Computed values

formula & space group & case & functional & remark & work function [eV] \\
\hline
gold tin arsenide (AuSnAs) & No. 156 & (11$\bar{2}$0) slab, d$_{slab}$ = 7.8 Å & DFT-HSE06 & - & 4.62 \\
ZrTiGeSi$_{3}$ (100) & No. 5 & d$_{slab}$ = 4.3 Å & WC & - & 3.88 \\
Co-Pt-Ni compound CoPt$_{3}$Ni$_{3}$ & - & thin (010)-oriented layer, ~7 Å thick, indexed on the ordered crystal's axes, outermost Pt replaced by Au & DFT-HSE06 & - & 4.69 \\
potassium palladium sulfide (K$_{2}$PdS$_{2}$) & No. 71 & (100) slab, d$_{slab}$ = 9.0 Å & SCAN+rVV10 & - & 2.75 \\
magnesium hafnium carbide (MgHf$_{2}$C) & No. 160 & (11$\bar{2}$0) slab, d$_{slab}$ = 8.1 Å & BEEF-vdW & - & 3.59 \\
Sr-Zn-Al compound SrZn$_{2}$Al$_{2}$ & No. 139 & (100) slab, d$_{slab}$ = 8.4 Å & TM & - & 3.66 \\
lanthanum bismuth selenide (La$_{3}$Bi$_{2}$Se) & No. 164 & (10$\bar{1}$0) slab, d$_{slab}$ = 11.7 Å & DFT-r2SCAN & - & 3.09 \\
Ca-Pt-Pd compound Ca$_{4}$Pt$_{2}$Pd & - & thin (0001)-oriented layer, ~8 Å thick, indexed on the ordered crystal's axes, outermost Ca replaced by Sr & DFT-PBEsol & doubtful & 2.34 \\
magnesium yttrium platinum silicide (MgYPt$_{2}$Si$_{2}$) & No. 164 & (11$\bar{2}$0) slab, d$_{slab}$ = 4.2 Å & DFT-HSE06 & - & 4.09 \\
BaOsF6 & R-3m & (11-20) surface, 11.3 Å film & DFT-PBEsol & - & 5.21 \\
Mg-Cu compound Mg$_{5}$Cu & No. 189 & (10$\bar{1}$0) slab, d$_{slab}$ = 4.6 Å & DFT-HSE06 & doubtful & 3.48 \\
Ba-Rh-Sn compound BaRh$_{2}$Sn & No. 194 & (10$\bar{1}$0) slab, d$_{slab}$ = 3.9 Å & DFT-HSE06 & - & 2.73 \\
magnesium cobalt oxide (MgCoO$_{3}$) & No. 148 & (0001) slab, d$_{slab}$ = 9.0 Å & r²SCAN+rVV10 & - & 7.32 \\
V-Ag compound V$_{3}$Ag$_{2}$ & No. 139 & (110) slab, d$_{slab}$ = 8.5 Å & BEEF-vdW & - & 4.52 \\
Zr-Ru-Fe compound Zr$_{5}$RuFe$_{4}$ & No. 123 & (101) slab, d$_{slab}$ = 12.4 Å & DFT-HSE06 & doubtful & 3.68 \\
HfZrAg & I4mm & (100) surface, 4.8 Å film & DFT-PBEsol & - & 3.72 \\
Y-Sc compound Y$_{3}$Sc$_{7}$ & No. 12 & (010) slab, d$_{slab}$ = 9.4 Å & HISS & - & 2.61 \\
Ag-Cu compound Ag$_{4}$Cu$_{3}$ & No. 12 & (100) slab, d$_{slab}$ = 9.4 Å & r²SCAN+SOC & - & 4.35 \\
Mg-Mo-Ir compound MgMo$_{4}$Ir$_{5}$ & No. 123 & (110) slab, d$_{slab}$ = 7.8 Å & HSE03 & - & 4.68 \\
Cu-In-Ga compound CuInGa$_{3}$ & No. 11 & (010) slab, d$_{slab}$ = 5.8 Å & DFT-PBEsol & - & 4.48 \\
Ti-Ta-Nb compound TiTaNb & No. 107 & (100) slab, d$_{slab}$ = 6.5 Å & DFT-PBEsol & doubtful: the cells may differ in a second way, such as a distortion that only some of them made, so their differences needn't come from the stated change & 3.78 \\
Fe-Pt-Zn compound FePt$_{4}$Zn & No. 123 & (110) slab, d$_{slab}$ = 7.7 Å & DFT-HSE06 & - & 5.00 \\
SrMgLaIn & F-43m & (110) surface, 11.2 Å film & DFT-HSE06 & - & 3.22 \\
ZrVSe4 & P21 & (100) surface, 11.1 Å film & DFT-HSE06 & doubtful: the cells may differ in a second way, such as a distortion that only some of them made, so their differences needn't come from the stated change & 5.80 \\
Ti5Ru4Rh & P4/mmm & (110) surface, 4.3 Å film & DFT-r2SCAN & - & 4.37 \\
TaAsTe & Immm & (001) surface, 19.3 Å film & DFT-HSE06 & - & 4.97 \\
CuIrS2 & - & (11-20) film, about 14 Å thick (on the ordered crystal's own axes), with Ti for the outermost Ir & DFT-r2SCAN & - & 4.43 \\
tungsten aluminum oxide (WAlO$_{4}$) & No. 65 & (100) slab, d$_{slab}$ = 12.7 Å & WC & - & 7.09 \\
lanthanum bismuth telluride (La$_{2}$BiTe) & No. 141 & (101) slab, d$_{slab}$ = 11.6 Å & DFT-HSE06 & - & 3.20 \\
scandium titanium germanide (ScTiGe$_{4}$) & No. 38 & (010) slab, d$_{slab}$ = 5.6 Å & DFT-PBEsol & - & 4.32 \\
PtCu2Al & I-4m2 & (100) surface, 5.6 Å film & HISS & doubtful & 4.66 \\
Pd2In & Pnma & (001) surface, 8.2 Å film & DFT-r2SCAN & - & 4.39 \\